Simulation summary

## a-GaZnO (Ga:Zn = 1:5), Zn atom (neighbours O at 1.79, 1.82 and 2.11 Å; nearest metal Zn at 3.02 Å; 2.32 Å from the defect) at an O vacancy (charge +2; the missing O was bonded to 5 Zn; nearest metals Zn at 2.3 Å, Zn at 2.3 Å, Zn at 2.4 Å, Zn at 2.6 Å and Zn at 2.7 Å)
DFT-r2SCAN results
remark: not checked against measurements; a learned potential made the glass; includes a lasting rearrangement of the glass; without the cell's charged background, about 0.2 eV higher per unit of positive charge; with the core hole its sign may differ
Zn 1s binding energy shift in the initial-state approximation, relative to the Zn mean in the pristine film: 1.33 eV
initial-state Zn 1s core-level shift (CLS) from the same atom's binding energy in the pristine structure: 1.15 eV

## a-InGaZnO (In:Ga:Zn = 1:3:6), Zn atom (bonded to 3 O and 1 H; to 4 O without the defect; 1.74 Å from the defect) at an O vacancy holding two H (charge 0; as two H on metals; the missing O was bonded to 4 Zn; nearest metals Zn at 1.8 Å, Zn at 2.1 Å, Zn at 2.4 Å, Zn at 2.8 Å and Ga at 3.4 Å)
DFT-r2SCAN results
remark: not checked against measurements; a learned potential made the glass; with the core hole its sign may differ
Zn 1s binding energy shift in the initial-state approximation, relative to the Zn mean in the pristine film: 0.38 eV
initial-state Zn 1s core-level shift (CLS) from the same atom's binding energy in the pristine structure: 0.32 eV